First-principles data

Task: estimate the DFT-r2SCAN result for As-doped 4H-SiC (P6₃mc, 1.0×10²¹ cm⁻³, 2.08% of Si sites substituted) (charge-neutral periodic doping, quasicubic site bonded to 4 carbon atoms, cell fixed to the undoped r2SCAN lattice, dopant site symmetry 3m, no spin-orbit interaction) (remark: not checked against measurements; another form is close in energy, and other methods may prefer it).
Answer: dopant-induced VB edge shift (host-core reference) -0.033 eV, band-unfolding weight of the VBM state 99 %, atom-projected weight of As at the valence band edge E_V 0.3 %, host-core-aligned shift of the conduction band minimum (CBM) with doping -0.057 eV, spectral weight retained by the conduction band edge 99 % and arsenic character of the conduction band edge 4.0 %

Task: estimate the ωB97M-V//ωB97X-D3(BJ) result for the gas-phase dissociation MoCp2(OMe)⁺ → MoCp2 + OCH3⁺ (rearranged) (remark: not checked against measurements).
Answer: ΔE of dissociation at 0 K 4.30 eV